According to SevenNet-l3i5+D3(BJ) (machine-learned potential), Bi2OS2 in C2/m, No. 12 has a volume of 22.0 Å³ per atom. At the DFT-PBEsol level, Mg2RhSi in P63/mmc shows a volume of 16.5 Å³ per atom. According to MACE-MPA-0 (machine-learned potential), HfNi6Pt6Ti3 in Fmm2, No. 42 has a volume of 13.9 Å³ per atom. At the PET-OMat-S (machine-learned potential) level, LaGaSbBi in C2221 shows a volume of 29.4 Å³ per atom. At the DFT-PBEsol level, Nb8Mo6IrRu in Fmmm shows a volume of 16.1 Å³ per atom. According to rev-vdW-DF2, Ga2InSeTe2 in Cm, No. 8 has a volume of 30.6 Å³ per atom. At the r2SCAN+SOC level, AgAl8Au6CuLa4 in I-42m, No. 121 shows a volume of 20.5 Å³ per atom. At the MACE-MPA-0 (machine-learned potential) level, IrZnZr2 in P2_1/m, No. 11 shows a volume of 19.0 Å³ per atom. At the PET-OMat-S+D3(BJ) (machine-learned potential) level, InGa2AlSe6 in C2/c (remark: doubtful: a label or description may not fit the structure that was computed) shows a volume of 23.7 Å³ per atom. According to hybrid DFT (HSE06), Cr2Ag2SbS6 in C2/m has a volume of 22.8 Å³ per atom. According to MACE-MPA-0 (machine-learned potential), Fe2P-type GePd2 has a volume of 15.5 Å³ per atom. At the DFT (r2SCAN) level, PbCdSn3Te5 in Cm shows a volume of 32.0 Å³ per atom. At the r2SCAN+D4 level, AlLa2Si in P2_1/m, No. 11 shows a volume of 27.4 Å³ per atom. At the MACE-MPA-0 (machine-learned potential) level, HgMgSSe3Zn2 in Pm, No. 6 shows a volume of 25.3 Å³ per atom. At the SevenNet-l3i5 (machine-learned potential) level, AlGa3Ge4O14 in P1 shows a volume of 12.4 Å³ per atom. At the DFT (r2SCAN) level, GdNi4Si in Cmmm shows a volume of 13.4 Å³ per atom. At the mBEEF level, Cs8S2SeTe in C2/m, No. 12 shows a volume of 51.4 Å³ per atom. According to r2SCAN+D3(BJ), Nb3Ti4 in I4/mmm, No. 139 has a volume of 17.1 Å³ per atom. According to MACE-MPA-0 (machine-learned potential), AuCuNi2Sn4 in P-3m1, No. 164 has a volume of 19.4 Å³ per atom. At the PET-MAD-S 1.6 (machine-learned potential) level, BiGa2P in I-42d, No. 122 shows a volume of 25.4 Å³ per atom. According to DFT-PBEsol, La2Ru2Zn in Immm, No. 71 has a volume of 20.7 Å³ per atom. At the DFT-PBEsol level, Ag2CuFrS2 in C2/m, No. 12 shows a volume of 29.7 Å³ per atom. At the DFT-PBEsol level, AsNpS in P4/nmm, No. 129 shows a volume of 19.2 Å³ per atom. According to DFT (r2SCAN), FeGeHf in P4/nmm, No. 129 has a volume of 15.7 Å³ per atom.